According to r²SCAN, Nb4Li2O11 [C2/c, no. 15] has a Pugh's ratio B/G of 2.83, a longitudinal sound velocity of 6.94 km/s, a shear wave velocity of 3.40 km/s, an average sound velocity of 3.82 km/s, a characteristic Debye temperature Θ of 495 K and a glass limit of κ_lat of 1.5 W m⁻¹ K⁻¹.
According to r²SCAN, In2AuPtCa [P4/nmm, no. 129] has a D(EF) with spin-orbit interaction of 0.47 per eV per atom.
According to r²SCAN+U, UK2Br5 [Pnma, no. 62] has a potassium electric field gradient (Vzz) of 0.72 ×10²¹ V/m², an electric field gradient asymmetry η at the potassium nucleus of 0.87, a magnitude of CQ(K) of 1.05 MHz and a highest NQR transition frequency for K of 0.587 MHz.
According to r²SCAN, Zn4Pt2Ba [P42/mnm, no. 136] has a wavelength of the dip in reflectivity of 680 nm and a minimum reflectance of the dip of 51 %.